DFT results

amorphous ternary oxide containing gallium and zinc in a mole ratio of 1 to 1, Ga atom (bonded to 5 O; 3.40 Å from the defect) at an O vacancy (charge 0; the missing O was bonded to 1 Ga and 2 Zn; nearest metals Ga at 1.5 Å, Zn at 1.8 Å, Zn at 2.1 Å, Ga at 2.8 Å and Ga at 3.3 Å)
functional: LAK on r2SCAN geometries
remark: such values missed their lab check; a learned potential made the glass
quadrupole interaction constant C_Q of the ⁷¹Ga nucleus: -11.9 MHz

amorphous ternary oxide containing gallium and zinc in a mole ratio of 2 to 1, Ga atom (with a share of the trapped electrons; neighbours O at 1.90, 1.95 and 1.95 Å; nearest metal Ga at 2.50 Å; 1.09 Å from the defect) at an O vacancy with one H 3.0 Å away (charge -1; as H on metal; the missing O was bonded to 2 Ga and 2 Zn; the metals nearest to the vacant site are Ga at 1.1 Å, Ga at 1.7 Å, Zn at 2.5 Å, Ga at 3.2 Å and Zn at 3.4 Å)
functional: LAK on r2SCAN geometries
remark: such values missed their lab check; a learned potential made the glass; metals trap two of the electrons; includes a lasting rearrangement of the glass
quadrupole interaction constant C_Q of the ⁷¹Ga nucleus: -27.1 MHz
EFG tensor asymmetry: 0.61